{"formula": "(101)-oriented α-cristobalite SiO2 capped with 4.9 NH2 per nm² of surface", "case": "bis(cyclopentadienyl)ruthenium adsorbed, 1.63 nm² cell", "xc": "HSE06-D3(BJ)//r2SCAN+rVV10", "remark": "not checked against measurements; the slab has a lower form; the surface is metastable, as it has a lower form", "energy of molecular adsorption, with negative values meaning bound [eV]": -0.85}
{"formula": "O-terminated TiN(111) with 1 ML O on the sites of the next N layer and H on 1/3 of the O atoms", "case": "methoxo(methyl)bis(methylcyclopentadienyl)hafnium adsorbed, 1.62 nm² cell", "xc": "optB88-vdW//r2SCAN+rVV10", "remark": "not checked against measurements", "energy of molecular adsorption, with negative values meaning bound [eV]": -1.40}
{"formula": "bare (10-10) face of ruthenium", "case": "MoCl5 adsorbed on a full inhibitor layer of aniline (bound by aniline → C6H6N* + ½ H2; 3.3 per nm²), less one molecule per cell,, 0.92 nm² cell", "xc": "optB88-vdW//r2SCAN+rVV10", "remark": "not checked against measurements; its electronic state is in doubt; r2SCAN+rVV10's magnetism here may be an artefact", "energy of molecular adsorption, with negative values meaning bound [eV]": -3.03}
{"formula": "a-HfO2 slab with 6.7 surface OH per nm²", "case": "tetrakis(dimethylamido)hafnium adsorbed on a full inhibitor layer of (3-aminopropyl)triethoxysilane (bound by APTES + H* → SiC7H18NO2* + C2H6O; 1.7 per nm²), less one molecule per cell,, 1.19 nm² cell", "xc": "r2SCAN+rVV10", "remark": "not checked against measurements; one patch of a glass that a learned potential made; the reference layer relaxed to a lower form", "energy of molecular adsorption, with negative values meaning bound [eV]": -1.46}